Q: What does PBEsol give for BaCaScTaO6 (F-43m) (remark: doubtful: the cell and its end members may not have kept one structure)?
A: The alloy formation enthalpy from the Fm-3m parent compounds Ba2ScTaO6 and Ca2ScTaO6 is 10.26 meV atom⁻¹.